First-principles data

| Compound | Space group | Functional | Result |
|---|---|---|---|
| GaInZn4 | F-43m, cubic | DFT-r2SCAN | closest Zn–Zn contact distance 2.62 Å; distance between the nearest zinc and gallium atoms 3.08 Å; distance between the nearest zinc and indium atoms 3.08 Å |
| K5USe5 | C2/m | r²SCAN+rVV10 | n-type DOS effective mass 8.7 m₀; conduction-band effective DOS at 300 K 6.4e+20 per cm³; splitting between the lowest CB and the next like-spin CB 0.07 eV; m_h* 14 m₀; hole DOS effective mass 15 m₀; N_v at 300 K 1.5e+21 per cm³ |
| Al2Pd5ZrY2 | P4/mbm, tetragonal | DFT-r2SCAN | EFG tensor eigenvalue V_zz for Y 4.60 ×10²¹ V/m²; EFG asymmetry parameter η at the Y site 0.42; EFG tensor eigenvalue V_zz for Zr -3.74 ×10²¹ V/m²; EFG asymmetry parameter η at the Zr site 0.00; modulus of the zirconium nuclear quadrupole coupling e²Qq/h 15.9 MHz; Zr NQR frequency ν_NQR (highest line) 4.77 MHz |
| MgMo2Ir3 | P4/mmm | DFT-r2SCAN | volume-normalized absorption cross section of a small nanosphere in water (400–700 nm) 9.0 μm²/μm³; volume-normalized absorption cross section of a small nanosphere in water (700–1350 nm) 3.6 μm²/μm³ |